DFT results

(1 1 0) gallium monoarsenide surface, d_slab = 18.1 Å
functional: GGA-PBEsol
calculated band gap E_g: 0.80 eV
experimental value: bulk GaAs (sphalerite, F-43m): band gap 1.43 eV (at Γ)

(0 1 0) Hf₄CN surface in Cmmm, d_slab = 15.1 Å
functional: GGA-PBE
N(E) within ~0.2 eV of E_F: 0.600 states/eV per atom

FeBi₂ScO₆ in R3
functional: r2SCAN meta-GGA
remark: not the ground state
formation energy from the elements: -1.99 eV atom⁻¹

(1 1 0) chalcopyrite copper aluminium ditelluride surface, d_slab = 6.5 Å
functional: PBEsol+D3
EA: 4.88 eV

(101̄1) Ni3Sn-type Mg₀.₇₅Cd₀.₂₅ surface, d_slab = 7.4 Å
functional: DFT-LDA
surface energy: 0.83 J m⁻²

AlCuTi₂ in Pmmm, neutral Al-on-Cu antisite defect, relative to the pure elements, supercell of 32 atoms
functional: r2SCAN meta-GGA
remark: doubtful: it includes the strain energy of another functional's geometry
ΔE_f: -0.67 eV

(0 1 0) ScCu surface in Cmcm, d_slab = 14.8 Å
functional: GGA-PBE
calculated band gap E_g: 0.00 eV
experimental value: bulk ScCu (CsCl type, Pm-3m): band gap 0 eV (a metal, no gap)

Sn3SSe5, neutral Sn vacancy (next to 6 Se) in a sheet, 27-atom cell, from the pure elements
functional: PET-OMat-S (machine-learned potential)
ΔE_f: 3.72 eV

InGaAlN3 in P21, (100) surface, 9.8 Å film
functional: GGA-PBEsol
EA: 4.11 eV

(1 0 0) CuNiCo surface in Imm2, d_slab = 4.9 Å
functional: GGA-PBEsol
surface energy: 2.48 J m⁻²

LaSr₃Si₈ in C222
functional: MACE-MPA-0 (machine-learned potential)
shear modulus (VRH average): 32.90 GPa
Hill Young's modulus E_H: 84.17 GPa
Γ-point frequency of the computational cell's topmost phonon branch: 375.2 1/cm
SrSi₂–LaSi₂ mixing energy (I41/amd endmembers as reference): 11.59 meV/atom

(0 0 1) rutile tungsten(IV) oxide surface, d_slab = 5.4 Å
functional: GGA-PBEsol
N(E) within ~0.2 eV of E_F: 0.186 states/eV per atom

ordered Sc₁.₅In₁.₅YN₄ in Pm
functional: GGA-PBEsol
Sc₃YN₄–In₃YN₄ mixing energy (P21/m endmembers as reference): 42.40 meV/atom

(1 1 0) chalcopyrite zinc tin antimonide surface, d_slab = 8.8 Å
functional: AM05
surface energy: 0.52 J m⁻²

(1 0 0) orthorhombic perovskite calcium ruthenium trioxide surface, d_slab = 5.5 Å
functional: GGA-PBEsol
remark: doubtful
surface energy: 1.29 J m⁻²

MoTa3O8 in Cm
functional: GGA-PBE
total magnetic moment per atom: 0.18 μB/atom

Ni₂SbTe₂ in P6₃/mmc, neutral H in an interstitial position, relative to the pure elements, supercell of 30 atoms
functional: rev-vdW-DF2
ΔE_f: 0.81 eV

ordered AlP₀.₅As₀.₅ in Cm, Cd-for-Al substitution (site 5 of 6), doped with 8.33% cadmium
functional: r2SCAN meta-GGA
cell parameter a: 17.48 angstrom
b-axis lattice constant: 3.914 angstrom
c-axis length: 7.927 angstrom
average of the 4 shortest interatomic distances from the doping site: 2.578 angstrom
relative change in mean atomic volume: 1.609 %

ZnHgCdS₃ in P3m1
functional: GGA-PBE
remark: without LO-TO splitting
highest Γ-point phonon frequency: 306 1/cm

(1 0 0) monoclinic AlGaO₃ surface, d_slab = 17.5 Å
functional: HSE06@PBE
ionization potential (IP): 8.18 eV

indium monoarsenide in P3m1, +2% biaxial strain in the (0001) plane
functional: GGA-PBEsol
calculated gap between the highest occupied and lowest unoccupied levels: 0.035 eV

(112̄0) In₃PAsSb surface in P3m1, d_slab = 8.7 Å
functional: HSEsol
ionization potential (IP): 5.31 eV

(1 0 0) ordered PbSe₀.₆Te₀.₄ surface in C2/m, d_slab = 6.4 Å
functional: DFT-LDA
EA: 4.13 eV

Al₄NiPt₂Co in Amm2, neutral Co vacancy, biaxial ε_∥ = +1.5%, (001) plane in the ordered lattice's basis, cell size 32 atoms
functional: GGA-PBEsol
average outward breathing displacement of the defect's nearest neighbours: -0.002 angstrom
maximum host-atom displacement: 0.052 angstrom